Computed values

We ran r²SCAN on Li2SnN2 [P-3m1] and found that its magnetic moment per atom is 0.00 μ_B/atom.
We ran r²SCAN+U on Ni2Mn3O8 [R-3m, no. 166] and found that its magnetic moment per atom is 0.00 μ_B/atom.
We ran HSE06+D3 on Ag2CdSiTe4 [I-4, no. 82] and found that its magnetic moment per atom is 0.00 μ_B/atom.
We ran r²SCAN+rVV10 on Ag2CdGeS4 [I-4] and found that its magnetic moment per atom is 0.00 μ_B/atom.
We ran r²SCAN on gray selenium and found that its magnetic moment per atom is 0.00 μ_B/atom.
We ran PBEsol on Cu2ZrTe3 [C2/m, no. 12] and found that its magnetic moment per atom is 0.00 μ_B/atom.
When La3ZnSi2 [Pnma] is calculated with r²SCAN+rVV10, the magnetic moment per atom is 0.16 μ_B/atom.
We ran r²SCAN on Hf4PdCu [P4/mmm, no. 123] and found that its magnetic moment per atom is 0.00 μ_B/atom.
When rhombohedral LAO [R-3c, no. 167] is calculated with r²SCAN, the magnetic moment per atom is 0.00 μ_B/atom.
When Sc2Hg3In3 [Pmmm, no. 47] is calculated with r²SCAN, the magnetic moment per atom is 0.00 μ_B/atom.
When Pb2SeS [R-3m, no. 166] is calculated with r²SCAN, the magnetic moment per atom is 0.00 μ_B/atom.
We ran r²SCAN on Co5Ga [C2/m, no. 12] and found that its magnetic moment per atom is 1.42 μ_B/atom.
We ran r²SCAN+rVV10 on SrGdBi [P4/nmm, no. 129] (remark: the magnetic order is undecided) and found that its magnetic moment per atom is 2.87 μ_B/atom.
When GaTi3N2 [P6_3/mmc, no. 194] is calculated with r²SCAN, the magnetic moment per atom is 0.00 μ_B/atom.
When BaNi2Ge [Pmmn, no. 59] is calculated with r²SCAN, the magnetic moment per atom is 0.00 μ_B/atom.
When VPd [P4/mmm, no. 123] is calculated with r²SCAN, the magnetic moment per atom is 0.00 μ_B/atom.
We ran HSE06 on AgZn2AlO4 [I-42m] and found that its magnetic moment per atom is 0.00 μ_B/atom.
We ran r²SCAN on Er3Rh3Ga8 [Immm, no. 71] (remark: 4f moments left out) and found that its magnetic moment per atom is 0.00 μ_B/atom.
We ran r²SCAN+rVV10 on Nb2Mn3Al [P63/mmc] and found that its magnetic moment per atom is 0.00 μ_B/atom.
We ran r²SCAN+rVV10 on ZrSn2Se4 [Pbam, no. 55] and found that its magnetic moment per atom is 0.00 μ_B/atom.
When Y5Pd2 [C2/c, no. 15] is calculated with r²SCAN (remark: the magnetic order is undecided), the magnetic moment per atom is 0.05 μ_B/atom.
When SiAs2Te4 [R-3m, no. 166] is calculated with r²SCAN, the magnetic moment per atom is 0.00 μ_B/atom.
When Ta3In [Pm-3n, no. 223] is calculated with optB86b-vdW, the magnetic moment per atom is 0.00 μ_B/atom.
When Mo2GaC MAX phase is calculated with r²SCAN, the magnetic moment per atom is 0.00 μ_B/atom.
When Hf3GeN [Cmcm, no. 63] is calculated with r²SCAN, the magnetic moment per atom is 0.00 μ_B/atom.
We ran r²SCAN on ZrNiCuZn [F-43m, no. 216] and found that its magnetic moment per atom is 0.00 μ_B/atom.
When CuSbS [Pnma, no. 62] is calculated with HSE06, the magnetic moment per atom is 0.00 μ_B/atom.
When Ba5Bi2O2 [P4/mmm, no. 123] is calculated with r²SCAN, the magnetic moment per atom is 0.00 μ_B/atom.
When Heusler Ru2FeSn is calculated with r²SCAN, the magnetic moment per atom is 1.09 μ_B/atom. When Ru2FeSn (Fm-3m) is measured, the saturation moment per atom is 0.825 μB (Heusler, 77 K, in a field of 7 kOe).
When Cu2CoSiO5 [C2/c, no. 15] is calculated with r²SCAN+U, the magnetic moment per atom is 0.00 μ_B/atom.
When Na12LiIn6 [R-3, no. 148] is calculated with r²SCAN+rVV10, the magnetic moment per atom is 0.00 μ_B/atom.
We ran r²SCAN on Ta2Fe3Ge [P6_3/mmc, no. 194] and found that its magnetic moment per atom is 0.00 μ_B/atom.